Simulation summary

With r2SCAN ΔSCF, we obtain for an In atom (neighbours O at 2.10, 2.12, 2.16, 2.19 and 2.35 Å; nearest metal Ga at 2.87 Å; 3.74 Å from the defect) at an O vacancy (charge +2; the missing O was bonded to 2 Ga and 1 Zn; nearest metals Ga at 1.8 Å, Zn at 2.0 Å, Ga at 2.7 Å, Zn at 3.0 Å and Zn at 3.5 Å) in non-crystalline In–Ga–Zn oxide with [In]:[Ga]:[Zn] = 1:3:6 (remark: not checked against measurements; a learned potential made the glass; includes a lasting rearrangement of the glass; without the cell's charged background, about 0.2 eV higher per unit of positive charge) a ΔBE(In 3d) relative to the In mean in the defect-free film of 0.53 eV.
Calculations on a free-standing (011) slab of nonpolar orthorhombic (Pbcn) HfO2 with 8 cation layers (indices based on a 4.9 × 5.7 × 5.2 Å unit cell, bare surfaces) with r2SCAN+rVV10 (remark: this method missed its lab check) yield an interlayer relaxation between cation layers 1 and 2 relative to the bulk (numbered from the surface, averaged over both faces) of -19.8 %, an interlayer relaxation between cation layers 2 and 3 relative to the bulk (numbered from the surface, averaged over both faces) of 2.2 %, an interlayer relaxation between cation layers 3 and 4 relative to the bulk (numbered from the surface, averaged over both faces) of 3.4 % and an interlayer relaxation between cation layers 4 and 5 relative to the bulk (numbered from the surface, averaged over both faces) of -4.1 %.